Simulation summary

Q: What does r2SCAN+D3(BJ) give for monoclinic NbLa2KO6 (C2/m, no. 12) ((010) biaxial strain, ε = +1.5%)?
A: The calculated electronic band gap is 4.17 eV.

Task: estimate the PBEsol result for monoclinic CoRh4 (C2/m, no. 12).
Answer: calculated electronic band gap 0.00 eV